| formula | symmetry | method | result |
|---|---|---|---|
| TaTiNiO6 | P42nm | r²SCAN+U | ab-plane hole mass 1.8 m_e; effective hole mass along the crystallographic c axis 2.3 m_e |
| Ce2USe5 | Pnma | r²SCAN+rVV10 | effective mass of holes in the b direction 1.6 m_e; hole mass along the a-axis 17 m_e; effective hole mass along the crystallographic c axis 17 m_e |
| Ba3Se2S | Immm | r²SCAN+rVV10 | effective mass of holes in the b direction 0.68 m_e; effective hole mass along the crystallographic c axis 0.97 m_e; hole mass along the a-axis 1.0 m_e |
| (C6H18N2)Cl2 | P-1 | r²SCAN+rVV10 | mh* at 8° from [1−10] 5.7 m_e; mh* at 19° from [01−1] 7.6 m_e; mh* at 21° from [111] 41 m_e |
| Ga3Ru | P42/mnm | r2SCAN | ab-plane hole mass 0.38 m_e; effective hole mass along the crystallographic c axis 0.27 m_e |
| AuK4HCl2 | P2/m | r²SCAN+rVV10 | effective mass of holes in the b direction 3.3 m_e; mh* (2° from c) 12 m_e |
| RbBSe3 | P21/c | r²SCAN+rVV10 | hole effective mass at 7 degrees from the direction perpendicular to the bc plane 0.92 m_e; effective mass of holes in the b direction 1.1 m_e; mh* (7° from c) 2.4 m_e |
| InTeCl | P21/c | r²SCAN+rVV10 | hole effective mass at 2° from the normal to the ab plane 0.53 m_e; effective mass of holes in the b direction 1.7 m_e; hole band mass in a direction inclined at 2° to [100] 12 m_e |
| BiS2H | Pnma | r²SCAN+rVV10 | effective mass of holes in the b direction 0.47 m_e; effective hole mass along the crystallographic c axis 0.99 m_e; hole mass along the a-axis 2.0 m_e |
| Ni2Fe3NbP6O24 | R3 | r²SCAN+U | ab-plane hole mass 2.7 m_e; effective hole mass along the crystallographic c axis 45 m_e |
| Na2LuCO7P | P21/m | r2SCAN | hole band mass in a direction inclined at 2° to [100] 6.4 m_e |
| NaAlO2 | P41212 | r2SCAN | ab-plane hole mass 3.8 m_e; effective hole mass along the crystallographic c axis 2.8 m_e |
| Ni3Cs2S4 | P63/mmc | r²SCAN+rVV10 | ab-plane hole mass 1.8 m_e |
| Cr2PtO8 | C2/m | r²SCAN+rVV10 | effective mass of holes in the b direction 0.98 m_e; hole effective mass perpendicular to the ab plane 3.1 m_e |
| Cd3TlCl7 | C2/m | r²SCAN+rVV10 | hole effective mass at 5° from the normal to the ab plane 0.44 m_e; hole band mass in a direction inclined at 5° to [100] 2.2 m_e; effective mass of holes in the b direction 4.4 m_e |
| (AsCl4)(AsF6) | P4/n | r²SCAN+rVV10 | ab-plane hole mass 6.0 m_e; effective hole mass along the crystallographic c axis 12 m_e |
| Cd3Rb2Br8 | C2/m | r²SCAN+rVV10 | effective mass of holes in the b direction 3.8 m_e; effective hole mass along the crystallographic c axis 5.7 m_e |
| SnMn2HgCl8 | P2/m | r²SCAN+U+rVV10 | m*h (∥ [10−1]) 0.75 m_e; effective mass of holes in the b direction 1.8 m_e; mh* at 5° from [101] 8.3 m_e |
| Cr2AgPmO8 | I-4m2 | r2SCAN | ab-plane hole mass 4.6 m_e; effective hole mass along the crystallographic c axis 5.5 m_e |
| V3O4F2 | P-1 | r²SCAN+U | mh* at 23° from [111] 2.9 m_e; mh* at 13° from [01−1] 4.9 m_e; hole effective mass at 20 degrees from the direction perpendicular to the bc plane 6.3 m_e |
| C12H12FN5O3 | P-1 | r²SCAN+rVV10 | mh* at 10° from [1−1−1] 4.9 m_e; effective hole mass along a direction 22 degrees from the crystallographic b axis 7.3 m_e; mh* at 20° from [101] 33 m_e |
| AcLi2KSb2 | P-3m1 | r²SCAN+rVV10 | ab-plane hole mass 0.39 m_e; effective hole mass along the crystallographic c axis 0.95 m_e |
| NbTeS4 | P-1 | r²SCAN+rVV10 | hole band mass in a direction inclined at 19° to [100] 0.82 m_e; mh* (14° from c) 3.3 m_e; hole effective mass mh* at 12° from the b* axis 8.4 m_e |
| MgCo2(PO4)2F2 | P-1 | r²SCAN+U | mh* at 9° from [01−1] 2.8 m_e; hole band mass in a direction inclined at 17° to [100] 10 m_e; mh* at 8° from [111] 18 m_e |